DFT results

At the r2SCAN+rVV10 with HSE06 band edges level, Ho on La's site in La4Bi2S9 (space group Pnma) (site 4c at 0.05 0.25 0.24) (remark: 4f levels left out) shows a (0/2+) transition level above the valence band of 0.29 eV and a (0/2+) transition level below the conduction band of 1.42 eV.
At the r2SCAN with HSE06 band edges level, a S substitutional on F (S(F)) in NaY(PO₄)F (space group #12) (remark: further charges may be stable) shows a (-/0) acceptor level above the valence band of 3.32 eV and a (-/0) acceptor level below the conduction band of 4.20 eV.
At the r²SCAN level, a Sn substitutional on Ga adjacent to a Ti substitutional on Ga (Sn(Ga)–Ti(Ga)) in beta-Ga₂O₃ (space group #12) shows a (+/2+) double donor level above the valence band of 2.61 eV.
According to r2SCAN+rVV10 with HSE06 band edges, a Ba substitutional on Cs (Ba(Cs)) in Cs₃Pr₂PmS₆ (space group #12) (at (x, y, z) = (0, 0.33, 0), Wyckoff 4g) (remark: 4f levels left out) has a (0/+) donor level above the valence band of 2.96 eV and a (0/+) donor level below the conduction band of 0.04 eV.
At the HSE06 level, a S vacancy defect (Vac(S)) in CuPt₂S₄ (space group #10) (Wyckoff position 2n (0.24, 0.5, 0.78)) shows a (-/0) acceptor level above the valence band of 0.81 eV and a (-/0) acceptor level below the conduction band of 0.10 eV.
At the DD-RSH-CAM level, Cl on As's site in zinc-blende InAs (space group F-43m) shows a (+/2+) double donor level above the valence band of 0.46 eV, a (+/2+) double donor level below the conduction band of 0.01 eV, a (0/+) donor level above the valence band of 0.47 eV and a (0/+) donor level below the conduction band of 0.00 eV.
At the r2SCAN with HSE06 band edges level, a Dy vacancy defect (Vac(Dy)) in Dy₃AgGeS₇ (space group #173) (remark: further charges may be stable; 4f levels left out) shows a (+/3+) transition level above the valence band of 0.15 eV, a (+/3+) transition level below the conduction band of 2.78 eV, a (-/+) transition level above the valence band of 0.65 eV, a (-/+) transition level below the conduction band of 2.27 eV, a (3-/2-) triple acceptor level above the valence band of 1.12 eV and a (3-/2-) triple acceptor level below the conduction band of 1.81 eV.
At the HSE06 level, Ga on Be's site in wurtzite BeSe (space group P63mc) shows a (0/+) donor level above the valence band of 2.92 eV, a (0/+) donor level below the conduction band of 1.20 eV, a (-/0) acceptor level above the valence band of 2.95 eV and a (-/0) acceptor level below the conduction band of 1.17 eV.
At the HSE06 level, Ta vacancy in Ba2YTaO6 (space group I4/m) shows a (-/3+) transition level above the valence band of 1.76 eV, a (-/3+) transition level below the conduction band of 3.31 eV, a (5-/-) transition level above the valence band of 2.15 eV and a (5-/-) transition level below the conduction band of 2.91 eV.
According to DD-RSH-CAM, a N substitutional on O (N(O)) in UO₂Cl₂ (space group #62) (Wyck. 4c, x/a = 0.33, y/b = 0.25, z/c = 0.29) has a (2+/3+) triple donor level above the valence band of 0.01 eV, a (2+/3+) triple donor level below the conduction band of 5.38 eV, a (-/0) acceptor level above the valence band of 1.74 eV and a (-/0) acceptor level below the conduction band of 3.65 eV.
According to r2SCAN+rVV10 with HSE06 band edges, antisite Ba on the Sc sublattice (Ba(Sc)) in BaAgScSe₃ (space group #11) has a (-/0) acceptor level above the valence band of 0.03 eV and a (-/0) acceptor level below the conduction band of 1.39 eV.
At the r2SCAN+rVV10 with HSE06 band edges level, a Te substitutional on Sb (Te(Sb)) in Cs₃Al₂Sb₃ (space group #11) (atomic position 2e: 0.68, 0.25, 0.27) (remark: further charges may be stable) shows a (0/+) donor level above the valence band of 1.21 eV and a (0/+) donor level below the conduction band of 0.05 eV.